First-principles data

DFT-HSE06 predicts that monoclinic Fe₃Co₂Ni₇ (C2) (under biaxial strain of -2% in the (001) plane) has a density of states within about 0.4 eV of the Fermi level of 0.202 states/eV per atom, a spin polarisation near the Fermi level of 3.08 % and a largest spin moment on one atom of 3.340 μB.
mBEEF predicts that tetragonal MgLa₂CoCd (P4/mmm) has a volume of 27 Å³/atom.